DFT results

With dielectric-dependent r2SCAN hybrid on r2SCAN geometries, we obtain for the full screw dislocation in GaAs (gallium(III) arsenide) (space group F-43m, no. 216) (Burgers vector 1/2⟨110⟩, line along ⟨110⟩, core structure: glide set, reconstructed with a double period, dipole array with cores 20 Å apart) (remark: the same calculation in HSE06 missed its lab check) an E<sub>HOMO</sub> − E<sub>VBM</sub>(bulk), with bulk E<sub>g</sub> = 1.37 eV of 0.15 eV and a lowest empty electronic level referenced to the bulk E<sub>v</sub> (E<sub>g</sub>,bulk = 1.37 eV) of 1.17 eV.